Computed values

With rev-vdW-DF2//r2SCAN+rVV10, we obtain for the reaction [C2H5O]* + Hf(NMe2)4 → NMe2* + [C2H5O]Hf(NMe2)3 (Hf(NMe2)4 = tetrakis(dimethylamido)hafnium) at a full inhibitor layer of ethanol (bound by EtOH → C2H5O* + ½ H2; 6.7 per nm²), less one molecule per cell, on clean (100) surface of TiN (supercell area of 1.78 nm²) (remark: not checked against measurements) an energy of the transition state with respect to the separated reactants of 2.20 eV and a reaction barrier from the adsorbed state of 2.78 eV.

Calculations on the Feᵢ defect in 3C-silicon carbide with r2SCAN yield a QTAIM charge of the Fe atom with the defect in the +2 charge state of 0.21 e and a QTAIM charge of the Fe atom with the defect in the 0 charge state of 0.09 e.